crystal, space group, case, theory, remark, result, experiment
(110)-oriented ZrTa2NbN4 surface, "P4mm, #99", thickness t = 11.0 Å, r²SCAN+D3(BJ)-ATM+SOC, -, work function 2.62 eV, -
TaTi2C2Si, "P-3m1, #164", "neutral N interstitial, 48-atom host supercell", HSE06, -, density of states within about 0.4 eV of the Fermi level 0.215 states/eV per atom, -
V5RuFe4, "P4/mmm, #123", -, r2SCAN, doubtful, formation energy -0.11 eV per atom, -
Zn4S2SeTe, "P3m1, #156", "neutral S monovacancy (site 1 of 2), 32-atom host supercell", HSE06, doubtful, computed widest gap near the Fermi level 0.706 eV, -
Ta3Ti2C5, "R-3m, #166", "Ti-site Nb, dopant: Nb, 25%", SG4, -, density of states within about 0.4 eV of the Fermi level 0.304 states/eV per atom, -
(0001)-oriented ScIr2Ga4 surface, "R-3m, #166", thickness t = 13.8 Å, r2SCAN, -, mean distance to the nearest neighbour 2.575 Å; distance between the film's outermost nuclei 12.34 Å; shortest distance between two atoms 2.516 Å, -
Zr2PbC MAX phase, -, "neutral Pb monovacancy, relative to the pure elements, supercell of 32 atoms", MACE-MPA-0 (machine-learned potential), -, formation energy 1.56 eV, -
(100)-oriented Sc2Te3 surface, "Fddd, #70", thickness t = 4.1 Å, mBEEF, -, electron affinity 4.37 eV, -
Bi2S2Se, -, "Se-site As in a sheet, 1 out of 7", r2SCAN, -, net spin moment of the cell 1 μB; largest spin moment on one atom 0.299 μB, -
PbI2, Cmc21, -, r²SCAN+rVV10, -, computed band gap 2.59 eV, PbI2 (phase not stated): band gap = 2.5 eV (bulk)
MgSc6In, "P4/mmm, #123", "Sc-site Ta (next to 2 In, 2 Mg and 8 Sc), 1 out of 24", r2SCAN, -, density of states within about 0.4 eV of the Fermi level 1.299 states/eV per atom, -
Pd4Au5, Immm, -, r2SCAN, -, density of states within about 0.2 eV of the Fermi level 0.503 states/eV per atom, -
In3Ga2ScN6, Pmm2, -, GFN1-xTB (tight binding), -, energy of mixing from Ga5ScN6 and In5ScN6 in the Pmm2 structure -149.1 meV/atom, -
CaTlTeI, "R3m, #160", -, HSE06, doubtful, electron effective mass 0.86 electron masses, -
VPdAu, I4mm, -, MVS, -, density of states within about 0.2 eV of the Fermi level 0.995 states/eV per atom; mean Fermi velocity 3.378 10⁵ m/s, -
Ti2Pd2Ag, "P4/mbm, #127", -, MACE-MPA-0 (machine-learned potential), -, volume 16.6 Å³ per atom, -
Cs2TiBr5I, "I4mm, #107", -, PBEsol, -, bulk modulus 11 GPa, -
LaIrPd, "Imma, #74", -, HSE06, -, density of states within about 0.4 eV of the Fermi level 0.503 states/eV per atom; shear modulus (Hill average) 44.54 GPa; Young's modulus (Hill average) 121.5 GPa; Poisson's ratio (Hill average) 0.364; longitudinal speed of sound in a polycrystal 4.058 km/s; transverse speed of sound in a polycrystal 1.879 km/s, -
pyrite-type SiN2, -, "Si-site Nb, 1 out of 16", MS-PBEl, -, net spin moment of the cell 0.999 μB; largest spin moment on one atom 0.760 μB, -
MgCd4S3Se2, "Cm, #8", -, HSE06, -, lattice constant a 7.289 Å; lattice constant b 4.209 Å; lattice constant c 17.35 Å; density 4.588 g/cm³; mean distance to the nearest neighbour 2.558 Å; mean distance from Se to its 4 nearest neighbours 2.602 Å, -
Hf5Ru6Sn, "Immm, #71", "neutral B interstitial, 24-atom host supercell", PBEsol, -, density of states within about 0.4 eV of the Fermi level 0.334 states/eV per atom, -
MgCrAlO4, Imma, -, r2SCAN, -, volume 9.8 Å³ per atom, -
Nb3V3IrAu, "R3, #146", -, PBEsol, -, bulk modulus 223 GPa, -
(100)-oriented VTaC2 surface, "C2/m, #12", thickness t = 19.4 Å, HSE06, -, computed band gap 0.00 eV, -